W(C6H6)2/CH3CH2OH thermal ALD process for W on W(110), doses: 10 Pa for 2 s then 100 Pa for 10 s, with 5 s purges by a mean-field microkinetic model on optB88-vdW//rev-vdW-DF2 (worse than guessing on published processes) (remark: this model missed its lab check; the model has no sink for the precursor's carbon, so any that stays limits growth; no growth of W, with solid WC favoured; that may be false, as this functional puts deposition too far uphill; the lack of growth may be false, as a ligand can't leave in the model) → net W loading per cycle at T = 100 °C 0.00 atoms/nm²